Within r2SCAN, hcp Ru(10-10) roughened by a half-monolayer strip of its own atoms between two straight steps (cut with its top layer 0.78 Å above the next, steps about 12.8 Å apart, 69 Å² surface cell) (remark: not checked against measurements) is found to have a fraction of reflected electrons that keep their in-plane wavevector of 0.32 and a fraction of electrons reflected into another band of 0.51.
layered hexagonal AlN alloyed with Be and Si (12.5% and 12.5% of the cation sublattice, respectively), flat layers imposed (σ = 0, single SQS configuration, Al36Be6Si6N48) was studied in r2SCAN+rVV10, where its mean Bader charge of Al equals 2.53 e, its mean Bader charge of Si equals 3.18 e, its mean Bader charge of Be equals 1.75 e and its mean Bader charge of N equals -2.51 e.
Within unimolecular rate theory on CCSD(T)//PBE0-D3(BJ), gaseous AlH2Cp (10 Pa in N2 diluent (100 Pa)) (remark: the same calculation in ωB97M-V missed its lab check on main-group rates) is found to have a log10 of an upper bound on the total one-step unimolecular decomposition rate in s⁻¹ (100 °C) of -17.1, a log10 of an upper bound on the total one-step unimolecular decomposition rate in s⁻¹ (200 °C) of -10.7, a log10 of an upper bound on the total one-step unimolecular decomposition rate in s⁻¹ (300 °C) of -6.6, a log10 of an upper bound on the total one-step unimolecular decomposition rate in s⁻¹ (400 °C) of -3.7 and a temperature at which an upper bound on the total one-step unimolecular decomposition rate reaches 0.01 s⁻¹ of 475 °C.
Within HSE06, the v_Sr defect in tetragonal strontium titanate (I4/mcm, #140) (charge -1, spin 1/2, about C1 symmetry, nucleus: O with 2 Ti at 1.88 to 2.07 Å and 2 Sr at 2.65 to 2.71 Å, 2.74 Å from the atom with the most spin, mean of 2 alike) (remark: this charge is never the stable one; some of the distortion may be the host's own; the sign means little, as η is near 1) is found to have a quadrupole coupling eQVzz/h of ¹⁷O of -1.14 MHz and a field-gradient asymmetry η of 0.91.
Within HSE06 on r2SCAN geometries, an H atom (neighbours Zn at 1.64 Å (which has 3 O), Zn at 1.80 Å (3 O); nearest O at 2.69 and 2.81 Å) at interstitial H (charge -1; as H on metal; nearest metals Zn at 1.6 Å, Zn at 1.8 Å, Zn at 3.3 Å, Ga at 3.4 Å and Ga at 3.7 Å) in low-density amorphous InGaZnO4 (5.24 g/cm³) (remark: such values missed their lab check, which had only other elements; a learned potential made the glass; usually not the lowest form at this charge; the sign means little, as η is near 1) is found to have a quadrupole coupling C_Q of ²H of 0.041 MHz and a field-gradient asymmetry η of 0.93.
Pca2₁ HfO2 with 6.25% Ce on the cation sites ((111) thin film, in-plane biaxial strain +2%, one Hf30Ce2O64 quasirandom supercell, homogeneous ferroelectric switching with the path passing through the tetragonal polymorph) was studied in PBEsol (remark: the same calculation in r2SCAN+rVV10 missed its lab check; real films switch at far lower fields), where its intrinsic coercive field from the path's steepest slope (forward) equals 12.3 MV/cm and its intrinsic coercive field from the path's steepest slope (backward) equals 12.2 MV/cm.
the gas-phase reaction InCl2(OMe) → InHCl2 + HCHO was studied in PBE0-D3(BJ) (remark: not checked against measurements), where its reaction enthalpy at 298 K equals 98.5 kJ/mol and its reaction entropy at 298 K and 1 bar equals 142 J/(mol K).
Within HSE06-D3(BJ)//r2SCAN+rVV10, MoO2Cl2 adsorbed on a full inhibitor layer of butanoic acid (bound by nPrCOOH + NH2* → C4H7O2* + NH3; 4.3 per nm²), less one molecule per cell, on amorphous Si3N4 with surface densities of 4.3 NH2 and 4.3 NH per nm² (surface cell area 1.16 nm²) (remark: not checked against measurements; one patch of a glass that a learned potential made; the slab has a lower form) is found to have a molecular adsorption energy (negative if bound) of -0.88 eV.
the reaction MoO2(acac)2* → MoO2(CH3C(O)CC(CH3)O)(acac)* + H* on Mo(110) precovered with 11.4 Si per nm² (1.75 nm² cell, acac: acetylacetonate) was studied in harmonic transition-state theory on optB88-vdW//rev-vdW-DF2 (remark: the same calculation in rev-vdW-DF2 missed its lab check on clean surfaces' barriers; the barrier may be too high, as the path starts above the reactants' lowest state; may be too fast, as any rise to the separated fragments isn't counted), where its log10 of the forward rate constant in s⁻¹ (200 °C) equals -10.0, its log10 of the forward rate constant in s⁻¹ (300 °C) equals -6.8, its log10 of the forward rate constant in s⁻¹ (400 °C) equals -4.6 and its log10 of the reaction probability per collision from the gas (300 °C) equals 0.0.
The Si_Zr defect in monoclinic zirconia (charge -1, spin 1/2, about C1 symmetry, nucleus: O with 3 Zr at 2.08 to 2.14 Å, 2.83 Å from the atom with the most spin) was studied in HSE06, where its principal ¹⁷O hyperfine value (smallest in size) equals -35.4 MHz, its principal ¹⁷O hyperfine value (middle in size) equals -35.5 MHz, its principal ¹⁷O hyperfine value (largest in size) equals -47.0 MHz and its core-polarization part of the isotropic ¹⁷O hyperfine coupling equals 2.36 MHz.
Within ωB97M-V/SMD//B3LYP-D4, the first intermediate in the aqueous cleavage of the Sc-O bond of Sc(OH)2(H2O)-OSc(OH)2(H2O) (a cluster model of Sc2O3) by HF (3 further explicit waters, etchant at 1 mol/L, a path on which the metal first binds the new group; at this point: with the bond whole and a new group other than water on the metal) is found to have a Sc-O Wiberg bond order (bond to the leaving group) of 0.49, an intrinsic atomic orbital charge on the central Sc of 1.40 e, an intrinsic atomic orbital charge on the leaving O of -0.84 e and a Sc-F Wiberg bond order (new bond) of 0.64.
The Br_O defect in monoclinic hafnium oxide (charge +1, on the O site with 3 Hf at 2.04 to 2.14 Å, atom: O with 4 Hf at 2.02 to 2.27 Å, 4.4 Å from the defect) was studied in PBEsol ΔSCF on r2SCAN geometries (remark: such values missed their lab check), where its core-level O 1s binding-energy shift (relative to the same site in the perfect crystal) equals 0.64 eV and its core-level O 1s binding-energy shift (relative to the mean over O's sites in the perfect crystal) equals 0.88 eV.
An ordered monolayer of the alkyne C10H18 (R-C≡CH → RCC* + ½ H2, R = octyl) on clean Cu(111) (3.64 molecules/nm², 1 per cell) was studied in optB88-vdW on rev-vdW-DF2 geometries (remark: not checked against measurements; noisy by about 0.05 eV), where its work function of the uncoated surface equals 5.08 eV.
Within PBE0-D3(BJ)//ωB97X-D3(BJ), the gas-phase dissociative electron attachment e⁻ + Zr(MeCp)Me → ZrMe + MeCp⁻ (remark: not checked against measurements; a ground state's spin is unsure) is found to have a thermochemical threshold energy at 0 K of 3.01 eV.
Within PBEsol, As on O's site in MgO (Fm-3m) (neutral, 1 unpaired electron) (remark: sensitive to a small gap between the defect's levels) is found to have a stretching force constant between As and Mg (the 6 nearest Mg) of 10.3 eV/Å².
Within r2SCAN+rVV10, the reaction Cl* + H* → HCl(g) (recombinative desorption) at neighbouring atoms of two dimers in one row (Si-Cl and Si-H) on otherwise clean silicon (001) surface with 2×1 periodicity and a single antimony atom immediately below the reaction site (2.36 nm² supercell) (remark: not checked against measurements) is found to have a reaction energy (to the separated products) of 2.92 eV, a reaction energy (to the adsorbed products, before desorption) of 2.51 eV and a desorption energy of the gaseous product of 0.41 eV.